CuS2O7 (P-1), at 300 K
functional: DFT-r2SCAN
frequency at 50% cumulative lattice thermal conductivity for 100 nm grains: 59 cm-1

Ca3HfZr2N6 (C2/m), Mn on Hf's site, in the growth that favours it most
functional: r²SCAN with HSE06 band edges
remark: further charges may be stable
defect formation energy at the valence band maximum (q = 0): 1.19 eV